Computed values

With r2SCAN, we obtain for Pt_Ru in a-Ru70Ta30 (mean over sites) (remark: this method missed its lab check; a learned potential made the glass; sites were chosen for an easy hop of the host's atom) an activation energy of the vacancy hop relative to Ru's own (barrier difference less binding) of -0.36 eV.